formula  system  theory  remark  C 1s core ionization energy (relative to the vacuum level of the surface with no adsorbate, calibrated using one experimental peak) [eV]
α-cristobalite SiO2(101) surface with 4.9 single silanol groups per nm²  C atom (bonded to 3 H and C; one of 6 alike) of intact adsorbed Al(NEt2)3, 0.61 nm⁻² coverage  HSE06 ΔSCF on r²SCAN+rVV10 geometries  its lab check passed, but had no case like this; at best metastable, as a reacted form is lower  289.94
pristine monoclinic HfO2(001)  C atom (in C6H16NSi; bonded to H, N and 2 C; one of 2 alike) of reacted SiH3(NiPr2) (split into C6H16NSi (on Hf and O) and H (on Hf)), 0.95 nm⁻² coverage  PBEsol ΔSCF on r²SCAN+rVV10 geometries  its lab check passed, but had no case like this; the surface is metastable, as it has a lower form; other products may be lower  291.29